First-principles data

MgZnW2O8 (P2) | GGA-PBEsol | hole effective mass m_h* harmonically averaged over directions: 2.342 m₀